the aqueous hydrolysis of the Si-N bond of Si(OSiH3)2(OH)-NHSiH3 (SiON cluster model) assisted by H3PO4 (with 3 extra explicit water molecules and 1 M etchant, via an associative route) was studied in PBE0-D3(BJ)/SMD//B3LYP-D4 (remark: this method missed its lab check; the change with temperature is unreliable; ωB97M-V's Si-N barriers are far below those from measured etch rates), where its log10 of the Eyring rate constant per bond (s⁻¹) at 80 °C and 1 M etchant equals 2.1 and its log10 of the Eyring rate constant per bond (s⁻¹) at 160 °C and 1 M etchant equals 2.1.
the aqueous Ge–Si cleavage reaction between OH⁻ and Ge(OSiH3)3-SiH3 (a molecular model of SiGe with a native oxide overlayer) (with 3 extra explicit water molecules and 1 M etchant, via an associative route) was studied in LC-ωPBE-D3(BJ)/SMD//B3LYP-D4 (remark: this method missed its lab check; the change with temperature is unreliable; ωB97M-V's barriers for Ge and SiGe are far above those from measured etch rates), where its log10 of the Eyring rate constant per bond (s⁻¹) at 80 °C and 1 M etchant equals -4.4.
the oxidative attack of aqueous HO2⁻ on the Si–Ge bond of the Si(SiH3)2(OH)–GeH3 cluster model of SiGe (3 extra explicit H2O, [etchant] = 1 M, multistep oxidation pathway) was studied in LC-ωPBE-D3(BJ)/SMD//B3LYP-D4 (remark: this method missed its lab check; the change with temperature is unreliable; ωB97M-V's barriers for Ge and SiGe are far above those from measured etch rates), where its log10 of the Eyring rate constant per bond (s⁻¹) at 80 °C and 1 M etchant equals 4.7.
aqueous-phase Ge-O bond scission by H3PO4 in the SiGe oxide model cluster GeF3-OSiH3 (with 3 extra explicit water molecules and 1 M etchant, via an associative route) was studied in r²SCAN-D4/SMD//B3LYP-D4 (remark: this method missed its lab check; the change with temperature is unreliable), where its log10 of the Eyring rate constant per bond (s⁻¹) at 80 °C and 1 M etchant equals 5.0 and its log10 of the Eyring rate constant per bond (s⁻¹) at 160 °C and 1 M etchant equals 6.0.
Within r²SCAN-D4/SMD//B3LYP-D4, the wet-etch step in which aqueous NH2OH, reacting through its O, breaks the Ti-O bond of Ti(OH)3-OTi(OH)3 (cluster model for TiO2) (with 3 extra water molecules treated explicitly, 1 mol L⁻¹ etchant, direct pathway involving no adduct) (remark: this method missed its lab check; the change with temperature is unreliable; rough, as its top isn't a saddle; a lower path may exist; the metal has fewer neighbors than in many solids, so may react far more easily than its film; the metal may hold too few waters; ωB97M-V's barriers on metals are below measured ones; forms with a further bridge, which can be much lower, were left out) is found to have a log10 of the Eyring rate constant per bond (s⁻¹) at 80 °C and 1 M etchant of 6.9.
NH3-induced splitting of TaO(OH)2-OTaO(OH)2 (Ta2O5 model cluster) at its Ta–O bond under aqueous conditions (3 additional explicit H₂O, etchant at 1 mol L⁻¹, path starting with binding of the new group at the metal center) was studied in PBE0-D3(BJ)/SMD//B3LYP-D4 (remark: this method missed its lab check; the change with temperature is unreliable; the metal has fewer neighbors than in many solids, so may react far more easily than its film; the metal may hold too few waters; ωB97M-V's barriers on metals are below measured ones; forms with a further bridge, which can be much lower, were left out), where its log10 of the Eyring rate constant per bond (s⁻¹) at 80 °C and 1 M etchant equals 3.4.
Within DLPNO-CCSD(T)/CBS//B3LYP-D4 plus ωB97M-V/SMD solvation, the aqueous cleavage of the Si-N bond of SiF3-N(SiH3)2 (a cluster model of silicon nitride) by HCl (3 further explicit waters, etchant at 1 mol/L, its parts already together, associative path) (remark: this method missed its lab check; the change with temperature is unreliable; ωB97M-V's Si-N barriers are far below those from measured etch rates) is found to have a decadic logarithm of the Eyring–Polanyi rate per bond in s⁻¹ at 80 °C with the pre-formed etchant complex at 1 mol dm⁻³ of 2.0.
Within LC-ωPBE-D3(BJ)/SMD//B3LYP-D4, the aqueous cleavage of the Ga-N bond of Ga(OH)2(H2O)-NHGa(OH)2(H2O) (a cluster model of GaN) by acid hydrolysis with H3O⁺ (3 further explicit waters, etchant at 1 mol/L, hydrolysis) (remark: this method missed its lab check; the change with temperature is unreliable; the metal has fewer neighbors than in many solids, so may react far more easily than its film; the metal may hold too few waters; ωB97M-V's barriers on metals are below measured ones; forms with a further bridge, which can be much lower, were left out) is found to have a log10 of the Eyring rate constant per bond (s⁻¹) at 80 °C and 1 M etchant of 3.0 and a log10 of the Eyring rate constant per bond (s⁻¹) at 160 °C and 1 M etchant of 3.8.
Within LC-ωPBE-D3(BJ)/SMD//B3LYP-D4, the cleavage of the Si–Br bond in the SiH2(SiH3)–Br cluster model of halogen-etched silicon by OH⁻ in aqueous solution (with 3 extra water molecules treated explicitly, 1 mol L⁻¹ etchant, direct pathway involving no adduct) (remark: this method missed its lab check; the change with temperature is unreliable; rough, as its top isn't a saddle) is found to have a log10 of the Eyring rate constant per bond (s⁻¹) at 80 °C and 1 M etchant of 6.7.
Within PBE0-D3(BJ)/SMD//B3LYP-D4, the reaction of HF2⁻(aq) with the low-k SiOCH model cluster Si(OH)3-CH3 that cleaves the Si–C bond (with 3 extra explicit water molecules and 1 M etchant, via an associative route) (remark: this method missed its lab check; the change with temperature is unreliable; B3LYP-D4 and ωB97M-V disagree, so the saddle may be misplaced) is found to have a log10 of the Eyring rate constant per bond (s⁻¹) at 80 °C and 1 M etchant of -11.7.
the aqueous cleavage of the Ge-O bond of Ge(OH)3-OSiH3 (a cluster model of SiGe's oxide) by two HF (3 further explicit waters, etchant at 1 mol/L, its parts already together, associative path) was studied in r²SCAN-D4/SMD//B3LYP-D4 (remark: this method missed its lab check; the change with temperature is unreliable), where its decadic logarithm of the Eyring–Polanyi rate per bond in s⁻¹ at 80 °C with the pre-formed etchant complex at 1 mol dm⁻³ equals 6.3.
the aqueous cleavage of the Si-N bond of Si(NH2)2-NH in the ring Si(NH2)2NH(SiH2NH) (a cluster model of silicon nitride) by F⁻ (with 3 extra explicit water molecules and 1 M etchant, via an associative route) was studied in ωB97M-V/C-PCM//B3LYP-D4 (remark: this method missed its lab check; the change with temperature is unreliable; ωB97M-V's Si-N barriers are far below those from measured etch rates), where its log10 of the Eyring rate constant per bond (s⁻¹) at 80 °C and 1 M etchant equals 2.6.
Within r²SCAN-D4/SMD//B3LYP-D4, H3PO4-induced splitting of Ge(OH)3-OGeH3 (GeO2 model cluster) at its Ge–O bond under aqueous conditions (with 3 extra explicit water molecules and 1 M etchant, via an associative route) (remark: this method missed its lab check; the change with temperature is unreliable) is found to have a log10 of the Eyring rate constant per bond (s⁻¹) at 80 °C and 1 M etchant of 6.7 and a log10 of the Eyring rate constant per bond (s⁻¹) at 160 °C and 1 M etchant of 5.6.
Within PBE0-D3(BJ)/SMD//B3LYP-D4, the aqueous cleavage of the Si-O bond of Si(CH3)3-OSi(OH)3 (a cluster model of a silylated oxide or low-k film) by OH⁻ (3 further explicit waters, etchant at 1 mol/L, associative path) (remark: this method missed its lab check; the change with temperature is unreliable) is found to have a log10 of the Eyring rate constant per bond (s⁻¹) at 80 °C and 1 M etchant of -0.6.
the aqueous Si(CH2SiH3)2(OH)-CH2SiH3 + H2O reaction (Si–C cleavage, cluster model of SiC or SiCO) (adduct-free direct route in pure H₂O, 3 explicit waters in addition to the reactants) was studied in r²SCAN-D4/SMD//B3LYP-D4 (remark: this method missed its lab check; the change with temperature is unreliable), where its decadic logarithm of the Eyring–Polanyi rate per bond in s⁻¹ at 80 °C in neat water equals -13.7 and its decadic logarithm of the Eyring–Polanyi rate per bond in s⁻¹ at 160 °C in neat water equals -10.3.
Si–Si bond breaking by HF attack on Si(SiH3)F2-SiH3 in water (cluster model for Si) (with 4 extra explicit water molecules and 1 M etchant, via an associative route) was studied in r²SCAN-D4/SMD//B3LYP-D4 (remark: this method missed its lab check; the change with temperature is unreliable), where its log10 of the Eyring rate constant per bond (s⁻¹) at 80 °C and 1 M etchant equals 2.6.
Zr–N bond cleavage in ZrF3-NHZr(OH)3 (a cluster model of an oxidized zirconium nitride surface) by HF in aqueous solution (3 additional explicit H₂O, etchant at 1 mol L⁻¹, path starting with binding of the new group at the metal center) was studied in r²SCAN-D4/SMD//B3LYP-D4 (remark: this method missed its lab check; the change with temperature is unreliable; the metal has fewer neighbors than in many solids, so may react far more easily than its film; the metal may hold too few waters; ωB97M-V's barriers on metals are below measured ones; forms with a further bridge, which can be much lower, were left out), where its log10 of the Eyring rate constant per bond (s⁻¹) at 80 °C and 1 M etchant equals 4.5.
Within r²SCAN-D4/SMD//B3LYP-D4, the aqueous cleavage of the Al-O bond of Al(OH)2(H2O)-OSi(OH)3 (a cluster model of a silicate of Al) by two HF (3 additional explicit water molecules, 1 M preassociated etchant, incoming ligand binds to the metal first) (remark: this method missed its lab check; the change with temperature is unreliable; the metal has fewer neighbors than in many solids, so may react far more easily than its film; the metal may hold too few waters; ωB97M-V's barriers on metals are below measured ones; forms with a further bridge, which can be much lower, were left out) is found to have a decadic logarithm of the Eyring–Polanyi rate per bond in s⁻¹ at 80 °C with the pre-formed etchant complex at 1 mol dm⁻³ of 7.3.
HF2⁻-mediated Sc–O bond scission in the Sc2O3 model cluster Sc(OH)2(H2O)-OSc(OH)2(H2O) in water (3 additional explicit H₂O, etchant at 1 mol L⁻¹, path starting with binding of the new group at the metal center) was studied in ωB97M-V/C-PCM//B3LYP-D4 (remark: this method missed its lab check; the change with temperature is unreliable; the metal has fewer neighbors than in many solids, so may react far more easily than its film; the metal may hold too few waters; ωB97M-V's barriers on metals are below measured ones; forms with a further bridge, which can be much lower, were left out), where its log10 of the Eyring rate constant per bond (s⁻¹) at 80 °C and 1 M etchant equals 2.8.
Within r²SCAN-D4/SMD//B3LYP-D4, the aqueous cleavage of the Hf-O bond of Hf(OH)3-OAl(OH)2(H2O) (a cluster model of doped or mixed HfO2) by H3PO4 (3 additional explicit H₂O, etchant at 1 mol L⁻¹, path starting with binding of the new group at the metal center) (remark: this method missed its lab check; the change with temperature is unreliable; the metal has fewer neighbors than in many solids, so may react far more easily than its film; the metal may hold too few waters; ωB97M-V's barriers on metals are below measured ones; forms with a further bridge, which can be much lower, were left out) is found to have a log10 of the Eyring rate constant per bond (s⁻¹) at 80 °C and 1 M etchant of 4.9 and a log10 of the Eyring rate constant per bond (s⁻¹) at 160 °C and 1 M etchant of 6.2.
Within r²SCAN-D4/SMD//B3LYP-D4, the aqueous cleavage of the Si-O bond of SiF3-OSi(NH2)3 (a cluster model of silicon oxynitride) by water (3 further explicit waters, in pure water, associative path) (remark: this method missed its lab check; the change with temperature is unreliable; a lower path may exist) is found to have a decadic logarithm of the Eyring–Polanyi rate per bond in s⁻¹ at 80 °C in neat water of 5.1 and a decadic logarithm of the Eyring–Polanyi rate per bond in s⁻¹ at 160 °C in neat water of 6.6.
Within PBE0-D3(BJ)/SMD//B3LYP-D4, the aqueous cleavage of the Si-O bond of Si(OH)3-OSiH3 (a cluster model of SiO2) by OH⁻ with N(CH3)4⁺ (3 further explicit waters, etchant at 1 mol/L, its parts already together, associative path) (remark: this method missed its lab check; the change with temperature is unreliable) is found to have a decadic logarithm of the Eyring–Polanyi rate per bond in s⁻¹ at 80 °C with the pre-formed etchant complex at 1 mol dm⁻³ of 3.9.
Within r²SCAN-D4/SMD//B3LYP-D4, the aqueous cleavage of the B-O bond of [B(OH)F2-OSiH3]⁻ (a cluster model of borosilicate glass) by water (3 further explicit waters, in pure water, dissociative path) (remark: this method missed its lab check; the change with temperature is unreliable; rough, as its top isn't a saddle) is found to have a decadic logarithm of the Eyring–Polanyi rate per bond in s⁻¹ at 80 °C in neat water of -1.8 and a decadic logarithm of the Eyring–Polanyi rate per bond in s⁻¹ at 160 °C in neat water of -0.5.
Within DLPNO-CCSD(T)/CBS//B3LYP-D4 plus ωB97M-V/SMD solvation, the aqueous cleavage of the Si-Si bond of Si(BH3⁻)(SiH3)(OH)-SiH3 (a cluster model of silicon with boron) by OH⁻ (with 3 extra explicit water molecules and 1 M etchant, via an associative route) (remark: this method missed its lab check; the change with temperature is unreliable; continuum solvation is poor at so high a charge) is found to have a log10 of the Eyring rate constant per bond (s⁻¹) at 80 °C and 1 M etchant of -1.0.